Simulation summary

crystal & symmetry & functional & result \\
\hline
Cu2RbSbBr6 & R-3 & r2SCAN+rVV10 shifted to the HSE06 gap & refractive index extrapolated to infinite wavelength 2.02; ε∞ 4.10; n at 589 nm 2.16; Δn (long-wavelength limit) 0.181; birefringence Δn at 589 nm 0.245; Abbe number Vd 8.9 \\
LuO2H2Br & Pnma & r2SCAN+rVV10 shifted to the HSE06 gap & refractive index extrapolated to infinite wavelength 1.91; ε∞ 3.65; n at 589 nm 1.94; Δn (long-wavelength limit) 0.075; birefringence Δn at 589 nm 0.079; Abbe number Vd 44 \\
bismuth zinc cobalt oxide (BiZnCoO5) & P2_1/c & r2SCAN+U shifted to the HSE06 gap & refractive index extrapolated to infinite wavelength 2.26; ε∞ 5.11; n at 589 nm 2.57; Δn (long-wavelength limit) 0.223; birefringence Δn at 589 nm 0.338; threshold energy for direct absorption of 1 per micrometer 2.05 eV \\
SrCa2Te3 & P-3m1 & r2SCAN+rVV10 shifted to the HSE06 gap & refractive index extrapolated to infinite wavelength 2.39; ε∞ 5.71; n at 589 nm 2.56; Δn (long-wavelength limit) 0.002; birefringence Δn at 589 nm 0.004; threshold energy for direct absorption of 1 per micrometer 3.35 eV \\
β-BiKP2Se6 & - & r2SCAN+rVV10 shifted to the HSE06 gap & refractive index extrapolated to infinite wavelength 2.82; ε∞ 7.94; n at 589 nm 3.18; Δn (long-wavelength limit) 0.081; birefringence Δn at 589 nm 0.092; threshold energy for direct absorption of 1 per micrometer 2.67 eV \\
IrPSe & P2_13 & r2SCAN shifted to the HSE06 gap & refractive index extrapolated to infinite wavelength 3.63; ε∞ 13.2; n at 589 nm 4.06; threshold energy for direct absorption of 1 per micrometer 2.73 eV; computed absorption onset energy minus bandgap 0.47 eV; threshold energy for direct absorption of 10 per micrometer 2.98 eV \\
CrLi4SbPo2O12 & P1 & r2SCAN shifted to the HSE06 gap & refractive index extrapolated to infinite wavelength 2.58; ε∞ 6.65; n at 589 nm 3.35; Δn (long-wavelength limit) 0.154; birefringence Δn at 589 nm 0.609; threshold energy for direct absorption of 1 per micrometer 1.18 eV \\
Gd2H4Se & R-3m & r2SCAN shifted to the HSE06 gap & refractive index extrapolated to infinite wavelength 2.63; ε∞ 6.90; n at 589 nm 2.85; Δn (long-wavelength limit) 0.092; birefringence Δn at 589 nm 0.173; threshold energy for direct absorption of 1 per micrometer 2.56 eV \\